Within PBEsol on HSE06 geometries, a vacancy–Al defect pair (V_Zn–Al_Ga) in InGaZnO4 (P2/m, monoclinic) (Ga and Zn ordered in rows, charge -1, spin 1/2, about C1 symmetry, nucleus: In with 6 O at 2.10 to 2.26 Å, 4.64 Å from the atom with the most spin) (remark: this charge is never the stable one) is found to have a quadrupole coupling eQVzz/h of ¹¹⁵In of 207 MHz and a net spin on the atom (in its Voronoi cell) of 0.000 electrons.

An In vacancy (V_In) in bixbyite In2O3 (charge +2, spin 3/2, on the In site with 6 O at a mean 2.19 Å, about C2 symmetry, nucleus: In with 6 O at 2.10 to 2.27 Å, 2.27 Å from the atom with the most spin, mean of 2 alike) was studied in HSE06 (remark: a lower, rearranged state exists; the state is in doubt; the ground state is unsure), where its quadrupole coupling eQVzz/h of ¹¹⁵In equals 125 MHz, its field-gradient asymmetry η equals 0.71, its net spin on the atom (in its Voronoi cell) equals -0.004 electrons, its net s spin on the atom (in its PAW sphere) equals -0.004 electrons, its net p spin on the atom (in its PAW sphere) equals -0.004 electrons and its net d spin on the atom (in its PAW sphere) equals 0.001 electrons.